At the HSE06 level, BaPtSi (P213, #198) shows a calculated band gap of 0.00 eV.

At the r²SCAN level, MnSb2Te4 (R-3m, #166) shows a volume of 31.6 Å³ per atom.

According to r2SCAN+rVV10, LiMnP (Imma, #74) has a net moment of 0.00 μB per atom.

According to r2SCAN+rVV10, CsF3Tl (R-3, #148) has a net moment of 0.00 μB per atom.

At the r²SCAN level, EuFe2Ge2 (I4/mmm, #139) shows an energy of formation of -0.33 eV per atom.

At the r²SCAN level, F6RbTa (P63/mmc, #194) shows a volume of 26.1 Å³ per atom.

At the DD-r2SCANH with spin-orbit coupling level, ordered ReSe1.5S0.5 (P-1, #2) shows a calculated band gap of 1.60 eV.

At the r2SCAN+rVV10 level, Bi4CdTe7 (P-3m1, #164) shows an energy of formation of -0.30 eV per atom.

At the r2SCAN+rVV10 level, AgF7Ru (C2/c, #15) shows an energy of formation of -1.73 eV per atom.

At the r²SCAN level, RbYBeF6 (P21/m) shows a volume of 13.7 Å³ per atom.

According to r²SCAN, SrBeCm2O5 (I4/mcm, #140) has a largest atomic moment of 6.37 μB, a magnetisation of 0.00 T and a lead of parallel spins over the best other order of -25 meV per magnetic atom.

At the r²SCAN level, CmH2 (Fm-3m) shows an energy of formation of -0.64 eV per atom.

According to r2SCAN+rVV10, AlNi3O8Rb (R-3m, #166) has a calculated band gap of 1.82 eV.

As measured, LiMnO2 (orthorhombic, Pmmn) has a density of 4.2 g/cm³. According to r2SCAN+U, LiMnO2 (Cm, #8) has a density of 3.89 g/cm³.

According to r2SCAN+U, Ni3TeO6 (P1) (remark: the magnetic order is undecided) has a net moment of 0.10 μB per atom.

At the r²SCAN level, BaCsFe2NO3 (P-1, #2) shows a net moment of 0.00 μB per atom.

According to r2SCAN+rVV10, Cs2LiSbF6 (P4/nmm) has a net moment of 0.00 μB per atom.

According to PBE, BiO4Pd3 (Fm-3m, #225) has an energy of formation of -0.56 eV per atom.

According to r²SCAN, GaHMgNi2 (P4/mmm, #123) has a volume of 10.7 Å³ per atom.

At the r2SCAN+rVV10 level, Ac3AsPm2S3 (P3m1, #156) shows a volume of 29.4 Å³ per atom.

At the HSE06 level, Li4CuNCl2 (Immm) shows a calculated band gap of 2.53 eV.

In the lab, BiIS (Pnma) shows a density of 6.75 g/cm³ (paraelectric phase I, X-ray density). According to r2SCAN+D4, demicheleite-(I) (BiIS) has a density of 6.48 g/cm³ and an energy above competing phases of -15 meV/atom.

At the a test of r2SCAN+U's magnetic order (no splitting calculated) level, F3NbNi2O3 (Pmn21, #31) shows a mean altermagnetic splitting in HSE06 of 0.000 eV.

At the r²SCAN level, PdSnTi (P-62m, #189) shows a largest atomic moment of 0.56 μB, a magnetisation of 0.00 T, a size of the spin polarisation at Fermi level of 0.0 % and a lead of parallel spins over the best other order of -4 meV per magnetic atom.

At the r2SCAN+rVV10 with independent particles and HSE06's gap, at long wavelengths level, ClI4InSn2 (Fmm2, #42) (gap: HSE06, wavelength: 589, thickness: 500) shows a long-wave refractive index by independent particles of 2.67 and a long-wave birefringence by independent particles of 0.155.

At the r²SCAN level, AgEuH6Ir (F-43m, #216) shows an energy of formation of -0.41 eV per atom.

At the r2SCAN linear response, mean field level, Ba2CrO6Os (P63mc, #186) (transition: Curie) shows a mean-field Curie temperature by linear response of 1011 K.

According to r2SCAN+rVV10, La2Sb2AsTe (P4/nmm) has a volume of 29.4 Å³ per atom.

At the r2SCAN+rVV10 level, INSr2 (R-3m, #166) (without spin polarization) shows a shear modulus of 30 GPa and a Young's modulus of 74 GPa.

At the r²SCAN level, Li2YAu4 (I4/mmm) shows a net moment of 0.00 μB per atom.

At the r²SCAN level, Pb2TiTcO6 (C2/m) shows a magnetisation of 0.00 T.

According to r²SCAN, AuCs2O4Pd (Amm2, #38) (remark: the magnetic order is undecided) has a net moment of 0.12 μB per atom.